Calculations on tungsten carbide (WC) (#187) (structure type WC, [0001] tensile test at a constant 4 GPa confining pressure, otherwise relaxed, stress and strain zeroed after hydrostatic loading) with r2SCAN yield a volume change (at 1% tensile strain) of 0.6 %, a volume change (at 2.5% tensile strain) of 1.6 %, a volume change (at 5% tensile strain) of 3.3 %, a volume change (at 7.5% tensile strain) of 5.0 %, a volume change (at 10% tensile strain) of 6.6 % and a volume change (at 12.5% tensile strain) of 8.3 %.
Calculations on platinum dialuminide (PtAl2) (#225) (fluorite structure, hydrostatically stretched to 2 GPa tension then sheared on (001) along [110], all other stresses relaxed, zero strain and stress at the stretched state) with r2SCAN yield a volume change (at 1.4% shear strain) of 0.0 %, a volume change (at 3.5% shear strain) of 0.0 %, a volume change (at 7% shear strain) of -0.1 % and a volume change (at 10.5% shear strain) of -0.1 %.
Calculations on zirconium (Zr) (#194) (fully relaxed (0001)[2-1-10] shear deformation) with r2SCAN yield a volume change (at 17.5% shear strain) of -0.9 %, a volume change (at 19.2% shear strain) of -1.1 % and a volume change (at 21% shear strain) of -1.3 %.
Calculations on ruthenium (Ru) (#194) (fully relaxed (0001)[2-1-10] shear deformation) with r2SCAN (remark: past the first instability in r2SCAN) yield a volume change (at 21% shear strain) of 2.0 %.